Calculated properties

Crystal & Symmetry & System & Functional & Result \\
\hline
TmMn4Ge2 & R-3m & - & r²SCAN & formation energy -0.39 eV per atom \\
K2MgSc2S5 & P3m1 & - & r²SCAN+rVV10 & density 2.58 g/cm³; cohesive energy 4.71 eV/atom \\
Ni3O4 & Cmmm & - & r²SCANh & volume 9.8 Å³ per atom \\
CsAgLaCl5 & Ima2 & - & r²SCAN+rVV10 & volume 27.8 Å³ per atom \\
NaBaCo2O4 & I-4 & - & r²SCAN+U & density 5.02 g/cm³; energy above competing phases 54 meV/atom \\
GeTa2O6 & Pmn21 & start: r²SCAN & GW (G₀W₀@r²SCAN) & calculated band gap 2.76 eV \\
GdLuO3 & Pnma & - & r²SCAN & largest atomic moment 6.86 μB; magnetisation 0.00 T; lead of parallel spins over the best other order -1 meV per magnetic atom \\
TlMo3S3 & P63/m & - & r²SCAN+rVV10 & formation energy -0.67 eV per atom \\